Q: What does ωB97M-V//ωB97X-D3(BJ) give for the gas-phase dissociation TaCl3(OiPr)2⁺ → TaCl3(OiPr) + OiPr⁺ (rearranged) (remark: not checked against measurements)?
A: The dissociation energy at 0 K is 0.66 eV.

Q: What does r²SCAN on HSE06 geometries give for a defect pair of a Zn substitutional on Ga and an O vacancy (Zn<sub>Ga</sub>–V<sub>O</sub>) in β-Ga<sub>2</sub>O<sub>3</sub> (space group C2/m) (charge 0, spin 1/2, on the O site with 3 Ga at a mean 1.91 Å and the Ga site with 6 O at a mean 2.00 Å, about C1 symmetry, nucleus: O with 3 Ga at 1.88 to 2.03 Å and 1 Zn at 2.16 Å, 4.27 Å from the atom with the most spin) (remark: this charge is never the stable one)?
A: The quadrupole coupling eQVzz/h of ¹⁷O is -3.17 MHz and the net spin on the atom (in its Voronoi cell) is 0.014 electrons.

Task: estimate the r²SCAN-D4/SMD//B3LYP-D4 with 12 explicit outer waters result for the aqueous equilibrium [Sn(NO3)(H2O)3]⁺ ⇌ [Sn(NO3)(OH)(H2O)] + H2O + H⁺ (ligand, in any protonation state: nitrate) (remark: the same calculation in ωB97M-V/SMD missed its lab check; the method's mean absolute error on like measurements is 2.6 log units; a species may have a lower form).
Answer: pKa at 25 °C 1.4

Task: estimate the HSE06-D3(BJ)//r²SCAN+rVV10 result for the reaction Hf(OH)2* + 2 F* → Hf vacancy + HfF2(OH)2(g) at a top Hf atom (originally bonded to 6 F) on HfF<sub>4</sub>(100) facet (cell area 1.52 nm²) (remark: not checked against measurements).
Answer: desorption energy of the etch product 3.78 eV

Task: estimate the TASK result for substitutional zinc (Zn_Al) near the interface in an amorphous Al<sub>2</sub>O<sub>3</sub>-on-In<sub>3</sub>GaZn<sub>2</sub>O<sub>8</sub> stack, both layers amorphous (site in the amorphous Al<sub>2</sub>O<sub>3</sub> film, 1.2 Å off interface 2, CN = 4 (O)) (remark: one site in one model; one charge is only metastable; the same calculation in HSE06 missed its lab check).
Answer: transition level above valence band of amorphous In3GaZn2O8 (0/-1) -0.40 eV

Task: estimate the HSE06 result for a defect pair of a Nb substitutional on Hf and H at an interstitial site (Nb<sub>Hf</sub>–H<sub>i</sub>) in monoclinic HfO<sub>2</sub> (defect charge -1, electron spin 1/2, point symmetry ~C1).
Answer: net spin on all the H atoms -0.01 electrons, net spin on all the Hf atoms 0.03 electrons, net spin on all the Nb atoms 0.79 electrons and net spin on all the O atoms 0.18 electrons

Task: estimate the r2SCAN result for a defect pair of substitutional B and Li at an interstitial site (B<sub>Ge</sub>–Li<sub>i</sub>) in diamond-cubic Ge (space group Fd-3m) (at the measured lattice, charge 0, C3v symmetry, local vibrational mode: the highest of 4, mainly a stretch of Ge-B) (remark: may depend on the cell's size and k-points).
Answer: harmonic wavenumber 570 cm-1, harmonic wavenumber (⁶Li in place of ⁷Li at the defect's Li) 572 cm-1 and harmonic wavenumber (¹⁰B in place of ¹¹B at the defect's B) 595 cm-1

Q: What does ωB97M-V/C-PCM//B3LYP-D4 give for the aqueous cleavage of the Si-O bond of Si(C(CH3)3)(OH)2-OSiH3 (a cluster model of a low-k film or a silane's monolayer) by H3PO4 (3 further explicit waters, etchant at 1 mol/L, associative path) (remark: this method missed its lab check; in ωB97M-V/SMD it lies below a neighboring minimum, so is no barrier from that side)?
A: The Gibbs energy of the second transition state relative to the separated reactants (H transfer, 25 °C) is 94.5 kJ/mol and the Gibbs energy of the third transition state relative to the separated reactants (H transfer, 25 °C) is 91.3 kJ/mol.

Task: estimate the rev-vdW-DF2 result for the band of the bend of CH bonded to Al and two C (mixed with the bend of CH bonded to two C; one mode per cell) at the reacting site after the step RuCp2 → Ru(C5H5)* + C5H5* on uncovered (111) face of aluminum (simulation cell of 1.1 nm²) (remark: not checked against measurements; the product may have lower forms).
Answer: infrared intensity (per cell, field normal to the surface) 0.0 km/mol

Q: What does DD-PBE0 on r²SCAN+rVV10 geometries give for perovskite SrTiO<sub>3</sub>:Ca (4 Ca_Sr per 8 f.u.) (single quasi-random structure, (111) layer under -2% equibiaxial strain, sp. gr. P1) (remark: not checked against measurements)?
A: The theoretical band gap is 3.61 eV.

Q: What does rev-vdW-DF2 give for CH<sub>3</sub>OH(ads) → CH<sub>3</sub>(ads) + OH(ads) on Mo(110) at an acac precoverage of 2.3 nm⁻² (1.75 nm² cell, acac: acetylacetonate) (remark: not checked against measurements; the layer rearranges into a lower form than its reference; the layer has a lower arrangement that the search missed)?
A: The reaction energy (each species adsorbed separately) is -1.70 eV.

Task: estimate the PBEsol on HSE06 geometries result for an O vacancy (charge 0; 4.3 Å into the amorphous SiO2 from the interface at the C face (000-1) of 4H-SiC; nearest its centre are Si at 1.3 Å, Si at 1.4 Å and O at 2.3 Å) in a stack of nitrided SiO<sub>2</sub> on the (0001) and (000-1) faces of 4H-SiC (remark: atoms' shifts narrowly missed their lab check; one small model of the interface).
Answer: initial-state Si 2p binding-energy shift caused by the defect (one atom 1.3 Å from the defect's centre) -0.07 eV, initial-state Si 2p binding-energy shift caused by the defect (one atom 1.4 Å from the defect's centre) -0.09 eV, initial-state O 1s binding-energy shift caused by the defect (one atom 2.3 Å from the defect's centre) 0.08 eV, initial-state O 1s binding-energy shift caused by the defect (one atom 2.4 Å from the defect's centre) 0.09 eV, initial-state O 1s binding-energy shift caused by the defect (one atom 2.5 Å from the defect's centre, the lower in value of 2 sorts there) -0.02 eV and initial-state O 1s binding-energy shift caused by the defect (one atom 2.5 Å from the defect's centre, the higher in value of 2 sorts there) 0.05 eV